Computed values

1. 211 MAX phase V2AlC, neutral missing Al atom, supercell size: 32 atoms: r2SCAN density of states within about 0.4 eV of the Fermi level 0.607 states/eV per atom
2. MoCrAl [I4mm]: PBE (remark: doubtful) elastic Debye temperature 480.0 K
3. monoclinic LaTaO4, neutral missing O atom (site 1 of 4), 24-atom supercell, referenced to the pure elements: MACE-MPA-0+D3(BJ) (machine-learned potential) formation energy 6.6 eV
4. SrZnNF [P4/nmm], (100) surface, 5.5 Å film: PBE electron affinity 2.7 eV
5. NbSi2 [P3212], neutral Nb-on-Si antisite, 27-atom supercell, Nb-rich conditions: r2SCAN formation energy 1.2 eV
6. FeIn2S4 [I41/amd], O-on-S substitution, 1/16 substitution: LDA (remark: doubtful: it includes the strain energy of another functional's geometry) substitution energy -1.2 eV
7. B20 RuGe [P213]: PBEsol lattice constant a 4.828 Å, density 10.25 g/cm³, mean distance to the nearest neighbour 2.446 Å, shortest distance between two atoms 2.446 Å; vs measured: a = 4.846 Å (FeSi type, x-ray diffraction)
8. pyrite-type CuSe2, S-on-Se substitution, x_S = 6.25%: PBE density of states within about 0.4 eV of the Fermi level 0.574 states/eV per atom
9. Cu3Al [P4/mmm], neutral missing Al atom, supercell size: 32 atoms: PBE mean outward shift of the defect site's first shell of neighbours -0.030 Å, largest shift of a host atom 0.037 Å
10. SnWO5 [Pmc21]: PBEsol lattice constant a 3.759 Å, lattice constant b 7.682 Å, lattice constant c 6.390 Å
11. TiTaAl6 [C2/m]: PBEsol density of states within about 0.2 eV of the Fermi level 0.311 states/eV per atom
12. ScGa3Al2N6 [Cm]: PBEsol hole mass (harmonic mean over directions) 1.524 m_e
13. In2GaSb3 [Imm2]: PBE+D3 formation energy -0.1 eV/atom
14. BiSbTe3 [P2/m]: r2SCAN+rVV10+SOC (remark: doubtful: it includes the strain energy of another functional's geometry) formation energy -0.2 eV/atom
15. SmOCl [P4/nmm]: PBEsol largest spin moment on one atom 4.971 μB
16. V2FeCoPd6Ni6 [I-42m]: MACE-MPA-0 (machine-learned potential) volume 13 Å³/atom
17. Pt3NiAl4 [R3], neutral missing Ni atom, 32-atom supercell, referenced to the pure elements: r2SCAN (remark: doubtful: it includes the strain energy of another functional's geometry) formation energy 1.1 eV
18. HfZrWMo3 [R3m], Re substituting for Mo, 1 in 12: PBEsol lattice constant a 5.304 Å, lattice constant c 13.08 Å, mean distance from the doped site to its 6 nearest neighbours 2.653 Å, change in volume per atom -0.149 %
19. hexagonal ZnS, Fe-on-Zn substitution, x_Fe = 12.5%: HSE06 (remark: doubtful) calculated widest gap near the Fermi level 2.953 eV; vs measured: undoped ZnS (2H, P63mc): band gap 3.91 eV (2 K, gap at Gamma)
20. Nb3Al5 [Pmmm], neutral missing Al atom (site 2 of 4), supercell size: 32 atoms: PBEsol mean outward shift of the defect site's first shell of neighbours -0.043 Å, largest shift of a host atom 0.127 Å
21. Ga3PAsSb [P3m1]: SevenNet-l3i5 (machine-learned potential) lowest optical phonon at the zone centre (negative if imaginary) 51.14 cm⁻¹
22. NbMnGe4, slab model of the (100) surface, film thickness ca. 8 Å, Miller indices {001} in the underlying tetragonal lattice, Si substitution at the outermost Ge positions: r2SCAN net magnetic moment 0.4 μB/atom
23. 4H-SiC, (10-10) facet, H-capped slab of thickness 8.0 Å: HSE06@PBE calculated band gap 3.8 eV; vs measured: bulk SiC (4H, P63mc): band gap 3.26 eV (below 5 K)
24. Ga3AlSb4 [Cm]: HSE06@PBE calculated band gap 0.9 eV